Simulation summary

Task: estimate the PBE+D3(BJ) result for a sheet of Ga6Te3Se2S (remark: doubtful).
Answer: IP 5.54 eV

Q: What does vdW-DF2 give for a two-dimensional structure of CuSnO2 (space group No. 99) (thickness 1 layer) (remark: doubtful: it includes the strain energy of another functional's geometry)?
A: The formation enthalpy is -0.89 eV atom⁻¹.

Task: estimate the DFT (PBEsol) result for 4H hexagonal silver(0001) (d_slab = 4.7 Å) (remark: doubtful).
Answer: D(E) averaged from about 0.2 eV below to about 0.2 eV above E_F 0.299 states/eV per atom

Q: What does DFT (PBE) give for FeMo2Ni2 (space group No. 12) (remark: not the ground state)?
A: The formation enthalpy is -0.01 eV atom⁻¹.

Q: What does DFT (PBE) give for ScInO3 (space group No. 161)?
A: The average electron effective mass is 0.39 m_e.

Q: What does RPBE give for Co2AlPb2(10-10) (space group No. 164) (d_slab = 6.9 Å) (remark: doubtful: it includes the strain energy of another functional's geometry)?
A: The surface energy γ is 1.28 J/m^2.

Q: What does DFT-LDA give for MnPtSb(1 1 0) (space group No. 216) (d_slab = 4.4 Å)?
A: The surface energy γ is 1.42 J/m^2.

Q: What does DFT (PBE) give for a (0 1 0) slab of titanium dioxide (TiO2) (space group No. 62) (d_slab = 7.5 Å)?
A: The IP is 7.70 eV.
Measurements on TiO2 (phase not stated) find an ionisation energy of 7.3 eV.

Task: estimate the optB88-vdW result for a neutral vacant platinum site (VPt) (next to 3 S and 3 Te) in Pt2SSe2Te (space group No. 156) (24-atom supercell, referenced to the pure elements).
Answer: formation energy 2.53 eV

Task: estimate the rev-vdW-DF2 result for a (1 0 0) slab of HZO (HfZrO4) (space group No. 59) (d_slab = 7.1 Å) (remark: doubtful: it includes the strain energy of another functional's geometry).
Answer: surface energy γ 1.44 J/m^2

Task: estimate the DFT (PBE) result for CSi4(0 1 0) (space group No. 12) (d_slab = 7.0 Å) (remark: doubtful: it includes the strain energy of another functional's geometry).
Answer: surface energy γ 1.08 J/m^2

Q: What does DFT (PBEsol) give for In2GaSbAs2(11-20) (space group No. 156) (d_slab = 4.3 Å)?
A: The IP is 5.07 eV.

Task: estimate the DFT (PBEsol) result for a (1 0 0) slab of yttrium tantalate (YTaO4) (space group No. 4) (d_slab = 15.3 Å).
Answer: IP 6.83 eV

Task: estimate the DFT (PBEsol) result for Heusler TiCo2Sn (remark: doubtful).
Answer: D(E) averaged from about 0.2 eV below to about 0.2 eV above E_F 0.412 states/eV per atom and near-E_F spin polarization 36.35 %

Task: estimate the DFT-LDA result for a selenium atom occupying a nitrogen lattice site (SeN) (next to 6 Ti) in Hf2Ti3N5 (space group No. 71) (Se doping level: 20%).
Answer: D(E) averaged from about 0.4 eV below to about 0.4 eV above E_F 0.512 states/eV per atom

Task: estimate the PET-OMat-S (machine-learned potential) result for the (100) surface of Li3Mo2AlO6 (space group C2/m) (4.5 Å film).
Answer: surface energy γ 1.50 J/m^2

Task: estimate the DFT (PBEsol) result for Mn3CoPt2Ni2 (space group No. 12).
Answer: formation enthalpy -0.07 eV atom⁻¹

Q: What does HSE06@PBE give for a (0001)-oriented slab of silicon nitride (Si3N4) (approximately 7 Å thick, with As on the outermost N sites)?
A: The E_vac − E_CBM is 3.94 eV.

Q: What does r2SCAN meta-GGA give for an iridium atom occupying a palladium lattice site (IrPd) in Na2PdC2 (space group No. 164) (site fraction 1/6) (remark: doubtful)?
A: The total spin magnetic moment of the cell is 0.999 Bohr magnetons and the max. atomic spin moment m_s is 0.604 Bohr magnetons.

Q: What does DFT (PBEsol) give for B6AsP2Sb3 (space group No. 157) (remark: doubtful: the gap is so narrow that the bands may be inverted)?
A: The average electron effective mass is 0.35 m_e.

Q: What does GLLB-SC give for Si2CN4(1 0 0) (space group No. 41) (d_slab = 8.3 Å)?
A: The computed bandgap energy is 6.51 eV.

Task: estimate the DFT (PBEsol) result for HfSnO4(0 0 1) (space group No. 14) (d_slab = 10.8 Å).
Answer: IP 6.71 eV

Task: estimate the HSE06@PBE result for CuPt-ordered GaAlAs2(11-20) (d_slab = 4.0 Å).
Answer: computed bandgap energy 2.38 eV

Task: estimate the DFT (PBE) result for CoNiCd2Sb8 (space group No. 2).
Answer: formation enthalpy 0.01 eV atom⁻¹

Q: What does DFT-LDA give for neutral hydrogen in an interstitial position (H_i) in rubidium sulfide (Rb2S) (space group No. 62) (24-atom simulation cell, S-rich chemical potentials) (remark: doubtful: it includes the strain energy of another functional's geometry)?
A: The formation energy is 1.27 eV.

Task: estimate the DFT (PBEsol) result for BeCdHgSe3 (space group P3m1).
Answer: formation enthalpy -0.42 eV atom⁻¹

Task: estimate the LDA+U result for a manganese atom occupying a lithium lattice site (MnLi) (site 1 of 2) in beta-lithium phosphate (space group No. 31) (Mn doping level: 16.7%) (remark: doubtful: the cells may differ in a second way, such as a distortion that only some of them made, so their differences needn't come from the stated change).
Answer: max. atomic spin moment m_s 4.069 Bohr magnetons

Q: What does DFT (PBEsol) give for the (001) surface of Nb4CrN5 (space group I4/mmm) (11.0 Å film) (remark: not the ground state; doubtful)?
A: The D(E) averaged from about 0.2 eV below to about 0.2 eV above E_F is 0.498 states/eV per atom and the max. atomic spin moment m_s is 2.317 Bohr magnetons.

Q: What does vdW-DF2 give for a neutral Te-on-Se antisite in Ga2TeSe (space group P-6m2) (32-atom cell, from the pure elements) (remark: doubtful: it includes the strain energy of another functional's geometry)?
A: The formation energy is 0.80 eV.

Q: What does HSE06@PBE give for a two-dimensional structure of thallium(I) iodide (TlI) (space group No. 63) (3-layer)?
A: The computed minimum direct energy gap is 2.772 eV.
In experiments on bulk TlI (Cmcm), the band gap is 2.8 eV.

Task: estimate the MACE-MPA-0 (machine-learned potential) result for TiCrN2 (space group No. 123).
Answer: bulk modulus B_0 210 GPa

Task: estimate the r2SCAN meta-GGA result for a neutral Cl vacancy (6-fold site) in Suzuki-type Li6MgCl8 (space group Fm-3m) (30-atom cell).
Answer: total spin magnetic moment of the cell 1 Bohr magnetons and max. atomic spin moment m_s 0.018 Bohr magnetons